DFT results

formula & symmetry & system & functional & result \\
\hline
HgZn$_4$Te$_5$ & R3m & uniaxially strained by -1.5% along [1$\bar{1}$00] & HSE06 & lowest optical phonon at the zone centre (negative if imaginary) 22.88 cm⁻¹ \\
NbAu & P4/nmm & - & PBEsol & lowest optical phonon at the zone centre (negative if imaginary) 53.86 cm⁻¹ \\
Ti$_3$Ta$_3$Si$_4$ & Amm2 & - & PET-OMAD-S (machine-learned potential) & lowest optical phonon at the zone centre (negative if imaginary) 98.58 cm⁻¹ \\
Au$_2$Cd$_3$ & R$\bar{3}$m & - & r2SCAN & lowest optical phonon at the zone centre (negative if imaginary) 26.99 cm⁻¹ \\
Sr$_2$MgCrO$_6$ & I4/m & - & r2SCAN & lowest optical phonon at the zone centre (negative if imaginary) 25.68 cm⁻¹ \\
Mg$_3$HgSe$_2$Te$_2$ & R3m & - & PBEsol & lowest optical phonon at the zone centre (negative if imaginary) 21.03 cm⁻¹ \\
CsKSb2SSe3 & P1 & -2.25% biaxial strain in the (001) plane, other dimensions held & r2SCAN & lowest optical phonon at the zone centre (negative if imaginary) 28.80 cm⁻¹; mean electronic relative permittivity 5.322; long-wavelength refractive index (mean over directions) 2.307 \\
CrB-type tantalum monoboride & - & (001) in-plane biaxial strain of -0.8% & HSE06 & lowest optical phonon at the zone centre (negative if imaginary) 170.0 cm⁻¹ \\
nickel monosilicide & Pmmn & shear strain of +3.38% between the [001] and [010] directions & PET-OMat-S (machine-learned potential) & lowest optical phonon at the zone centre (negative if imaginary) 182.8 cm⁻¹ \\
Al3GaN2As2 & Amm2 & - & PET-OMAD-S (machine-learned potential) & lowest optical phonon at the zone centre (negative if imaginary) 74.16 cm⁻¹ \\
Au$_2$SnSb & R$\bar{3}$m & - & HSE06 & lowest optical phonon at the zone centre (negative if imaginary) 76.05 cm⁻¹ \\
HfPdAgAl & F$\bar{4}$3m & - & r2SCAN & lowest optical phonon at the zone centre (negative if imaginary) 99.58 cm⁻¹ \\
Li2AlF6 & P-3m1 & - & HSE06 & lowest optical phonon at the zone centre (negative if imaginary) 35.84 cm⁻¹ \\
titanium monosulfide & P6$_3$/mmc & uniaxially strained by -2.4% along [1$\bar{1}$00] & PBEsol & lowest optical phonon at the zone centre (negative if imaginary) 253.8 cm⁻¹ \\
Cs$_2$TaSBr$_5$ & I4mm & - & PBEsol & lowest optical phonon at the zone centre (negative if imaginary) 30.30 cm⁻¹; mean electronic relative permittivity 3.886; long-wavelength refractive index (mean over directions) 1.971; birefringence (extraordinary less ordinary index) -0.009 \\
HfSSe & P3m1 & at 2 GPa & r²SCAN+D3(BJ) & lowest optical phonon at the zone centre (negative if imaginary) 19.52 cm⁻¹ \\